Computed values

chalcopyrite copper aluminum ditelluride | GGA-PBEsol | elastic constant C44: 34.29 GPa | Poisson's ratio (Hill average): 0.308 | longitudinal speed of sound in a polycrystal: 4.149 km/s | transverse speed of sound in a polycrystal: 2.185 km/s | elastic Debye temperature: 242.8 K; vs experiment: Debye temperature = 303 K (chalcopyrite)
ordered Zr0.5Ti0.5Pd7 in P4/mmm | r2SCAN+SOC | density of states within about 0.4 eV of the Fermi level: 0.889 states/eV per atom
Ag2MgSe4Sn in I-42m, Pb_Ag, 1/10 substitution | PET-OMat-S+D3(BJ) (machine-learned potential) | substitution energy: -0.01 eV
WC-type zirconium monotelluride, Ti_Zr, 1/18 substitution | SG4 (remark: doubtful: it includes the strain energy of another functional's geometry) | substitution energy: 0.69 eV
perovskite rubidium copper trifluoride in I4/mcm | HSE (remark: doubtful: it includes the strain energy of another functional's geometry) | formation energy: -2.09 eV/atom
AgGaLaSc in F-43m, neutral V_Ag, 32-atom supercell, elemental reference states | GGA-PBEsol | formation energy: 0.75 eV
VTe2 in P-3m1 | r2SCAN+rVV10 | density of states within about 0.4 eV of the Fermi level: 0.712 states/eV per atom | spin polarisation near the Fermi level: 71.62 % | largest spin moment on one atom: 1.655 μB
ordered W0.875Mo0.125N in P2, neutral V_W (site 3 of 4), cell size N_atoms = 32 | optPBE-vdW | density of states within about 0.4 eV of the Fermi level: 0.446 states/eV per atom
Y2Co17 in R-3m, neutral Co vacancy (10-fold site), 38-atom cell | r²SCAN | mean outward shift of the defect site's first shell of neighbours: -0.066 Å | largest shift of a host atom: 0.104 Å
Ag2MgSc4Zn in R-3m, Pb_Mg, 1/4 substitution | r²SCAN | substitution energy: -1.13 eV
Cu2MgSe4Sn in I-4 | r2SCAN+D3(BJ)-ATM | calculated gap between filled and empty levels: 0.300 eV
Co2Mo in Cmcm, (001)-oriented surface, 4.1 Å thick film | PBEsol+DMFT | largest lasting moment of a d shell in the paramagnet: 0.426 μB | largest instantaneous moment of a d shell: 1.806 μB | mass enhancement of the quasiparticles: 1.623